Computed values

Compound	Space group	System	Method	Remark	Result
In and Y co-doped wurtzite AlN (12.5% and 12.5% of cation sites, respectively)	-	cell and ions relaxed to zero stress, single Al36In6Y6N48 SQS cell	r²SCAN+rVV10	-	mean bond length of indium atoms 2.140 Å
near-interface O interstitial in Si2N2O/Si(001)	-	0.6 Å from interface 2 into the Si, q = 0: bonded to 2 Si, q = -2: bonded to 2 Si	HSE06	one site in one model; one charge is only metastable; its rebonding leaves an atom further out short of a bond; the defect moves or rebonds away from this site; this method missed its lab check	-1/-2 CTL referenced to the VBM of amorphous Si2N2O 1.58 eV; trap depth below the conduction band of amorphous Si2N2O, -1/-2 transition 3.43 eV
cubic ZnS (F-43m) with Al at 1.56% of the Zn positions and a dopant density of 4.0 × 10²⁰ /cm³	-	periodic charge-neutral doping, pristine r2SCAN lattice constants, SOC not included	LAK on r²SCAN geometries	not checked against measurements	rms electron–impurity matrix element times supercell volume at momentum transfer 0.51 Å⁻¹, 0.81 eV from the band edge 84 eV Å³
wurtzite ZnO	P63mc	Ag(Zn)–F(O) pair, minimum-energy configuration at every charge state	r²SCAN	not checked against measurements	defect relaxation volume for q = 0 10.4 Å3; slope of the defect formation energy versus biaxial strain in the (001) plane (tensile positive) for charge state 0 -94 meV/%; dE_f/dε for uniaxial stress ∥ [100] (ε > 0 in tension, q = 0, min. over orientations) -26 meV/%; strain derivative of the defect formation energy for uniaxial stress along [100] (tensile strain positive), charge state 0, maximum over defect orientations -24 meV/%
transition state of the gas-phase protolysis Zr(N(CH3)2)4 + CH3OH → Zr(N(CH3)2)3(CH3O) + HN(CH3)2	-	singlet pathway	ωB97X-D3(BJ)	-	absolute frequency of the imaginary mode 317 cm-1; net Hirshfeld charge on the first reactant moiety -0.02 e
the reaction Ru(CH2CHCH2)2(cod)* + O* → Ru(CH2CHCH2)(cod)* + CH2CHCH2O* on Ru(0001) precovered with 7.5 O per nm²	-	1.59 nm² cell, cod: 1,5-cyclooctadiene	harmonic transition-state theory on rev-vdW-DF2	this method missed its lab check on clean surfaces' barriers; the barrier may be too high, as the path starts above the reactants' lowest state; only an estimate, as no saddle converged; may be too fast, as any rise to the separated fragments isn't counted	log10 k_fwd (s⁻¹ per site, unit coverages) at 200 °C -4.7; log10 k_fwd (s⁻¹ per site, unit coverages) at 300 °C -1.6; log10 k_fwd (s⁻¹ per site, unit coverages) at 400 °C 0.6
bilayer of α-In2Se3-type In2Te3 (fourfold side down) in AbBcA CaAbC stacking	-	site letters run upward through the stack, cations lowercase and anions uppercase	rev-vdW-DF2 with spin-orbit coupling	not checked against measurements; rough, as the gap is nearly or fully closed; a layer's own planes slip at some shifts, so it may keep its form only by symmetry	Γ-point valence band edge referenced to the upper vacuum level -5.473 eV; projected weight of the highest-energy valence band state on layer 1 from the bottom 73 %; projected weight of the highest-energy valence band state on layer 2 from the bottom 27 %; CBM with respect to the top-surface vacuum level (at 0.95 of the distance from Γ to M) -5.479 eV; fraction of the CBM state localized on layer 1 from the bottom 85 %; fraction of the CBM state localized on layer 2 from the bottom 15 %
N2H4 on the (321) surface of molybdenum precovered with 12.6 NH species per nm²	-	in-plane cell area 1.11 nm²	rev-vdW-DF2	-	minimum adsorbate–surface N–Mo distance 2.23 Å; intra-adsorbate N–H bond length 1.03 Å; intramolecular N–N bond length of the adsorbed species 1.56 Å